Crystal & Space group & Case & measured & Functional & Remark & Result \\
\hline
rhombohedral Sn$_4$C$_3$O & R-3m, no. 166 & - & - & MACE-MPA-0 (machine-learned potential) & without LO-TO splitting & ω$_{max}$(Γ) 363 cm⁻¹ \\
hexagonal Ta$_2$Ba$_3$O$_3$S$_4$ & P6$_3$, no. 173 & - & - & DFT (PBEsol) & - & average DOS within approximately ±0.4 eV of the Fermi level 0.300 states/eV per atom \\
Y2Ni4AlSi3 & P-4m2 & -1.6% biaxial strain in the (001) plane & - & PET-OMat-S (machine-learned potential) & - & E$_{strain}$ 3.424 meV per atom; avg. in-plane stress (+ = tension) -2.296 GPa \\
hexagonal TiGdO$_3$ & P6$_3$/mmc, no. 194 & - & TiGdO3 (phase not stated): saturation moment per atom = 1.2 μB (4.2 K, saturation at 6.0 T, magnetization) & DFT (PBEsol) & - & total magnetic moment per atom 1.4 μB per atom \\
monoclinic Y$_6$C$_2$N & C2/m, no. 12 & +3% biaxial strain parallel to (010) & - & r2SCAN meta-GGA & - & lattice parameter along the a axis 16.35 Å; b-axis length 3.545 Å; unit-cell edge length c 7.529 Å; crystal density 4.503 g/cm3; nearest-neighbor distance averaged over all atoms 2.470 Å; shortest Y–X distance (X in the first shell) 2.459 Å \\
tetragonal Mn$_3$Nb$_2$Ta & I4/mmm, no. 139 & - & - & r2SCAN meta-GGA & - & average DOS within approximately ±0.4 eV of the Fermi level 0.316 states/eV per atom \\
hexagonal Co$_5$Zr & P6/mmm, no. 191 & - & - & HSE06 hybrid DFT & doubtful & mean atomic volume 13 Å³ per atom \\
cubic In$_4$Ir & Im-3m, no. 229 & - & - & PET-OMat-S (machine-learned potential) & - & compression modulus 65 GPa \\